First-principles data

Within HSE06, HgMg2Zn2SeTe4 [Cm] ((010) biaxial strain, ε = -1%) is found to have a computed bandgap of 1.1 eV.
ScGaH4F2 [I4/mmm] was studied in HSE06, where its computed bandgap equals 3.2 eV.
Mg5Zn3S8 [Pm] was studied in mBJ, where its computed bandgap equals 4.4 eV.
BaZnGa2Cd [I-4m2] was studied in r2SCAN, where its computed bandgap equals 0.0 eV.